{"formula": "ScZrN2", "sg": "P4/mmm, tetragonal", "xc": "r2SCAN, quasi-harmonic to first order", "r2SCAN-calculated average linear thermal expansivity at T = 300 K [10⁻⁶/K]": 6.6, "mean linear CTE (300–1000 K, r2SCAN) [10⁻⁶/K]": 7.9, "thermodynamic Gruneisen parameter γth at T = 300 K from the r2SCAN meta-GGA": 1.70, "r2SCAN thermal pressure coefficient at 300 K [MPa/K]": 4.64}
{"formula": "GaMo4Te4Se4", "sg": "F-43m, cubic", "xc": "r2SCAN+rVV10", "calculated density [g/cm³]": 6.99, "energy relative to the most stable decomposition products [meV atom⁻¹]": -19, "E_coh per atom [eV atom⁻¹]": 4.23}
{"formula": "ZrB", "sg": "R-3m, rhombohedral", "case": "(0001) surface plane", "xc": "BEEF-vdW, on RPBE's structures", "H adsorption energy (BEEF-vdW) [eV]": -1.11, "OH adsorption energy (BEEF-vdW) [eV]": -2.71, "hydrogen adsorption energy minus OH adsorption energy calculated with the BEEF-vdW functional [eV]": 1.60}
{"formula": "zinc-blende ZnS", "sg": "F-43m", "xc": "G0W0 with spin-orbit coupling", "computed bandgap energy [eV]": 3.68, "measured": "band gap = 3.7 eV (sphalerite, 0 K)"}
{"formula": "La2Ni3Ir", "sg": "R-3m, rhombohedral", "case": "(0001) surface plane, nonmagnetic calculation", "xc": "r2SCAN", "specific surface energy [J/m²]": 1.30}
{"formula": "LaFeSi", "sg": "P4/nmm, tetragonal", "xc": "r2SCAN", "calculated density [g/cm³]": 5.98, "energy relative to the most stable decomposition products [meV atom⁻¹]": 62, "E_coh per atom [eV atom⁻¹]": 4.90, "N(EF) [per eV per atom]": 0.74}
{"formula": "Ca5Zn3", "sg": "I4/mcm, tetragonal", "xc": "r2SCAN", "ΔHf [eV atom⁻¹]": -0.19}
{"formula": "CuPt(CN)4", "sg": "Cmcm", "xc": "r2SCAN+rVV10", "computed bandgap energy [eV]": 1.65}
{"formula": "YRhIn", "sg": "P-62m, hexagonal", "xc": "r2SCAN", "total magnetic moment per atom [μ_B/atom]": 0.00}
{"formula": "Sc2O", "sg": "I41/amd, tetragonal", "case": "(001) surface plane", "xc": "r2SCAN", "remark": "on (001), next to Sc", "dissociative adsorption barrier of gas-phase CH4 (r2SCAN) [eV]": 0.629, "final-state energy for CH4 dissociation onto adjacent sites (r2SCAN) [eV]": -1.48, "r2SCAN transition-state energy for CH4 dissociation [eV]": 0.63}
{"formula": "C54 TiGe2", "sg": "Fddd, orthorhombic", "case": "(001) surface plane", "xc": "r2SCAN", "work function [eV]": 4.18}
{"formula": "KTl", "sg": "P63/mmc, hexagonal", "xc": "optB86b-vdW", "ΔHf [eV atom⁻¹]": -0.10, "measured": "KTl (Cmce): formation enthalpy = -13.5 kcal/mol (298 K)"}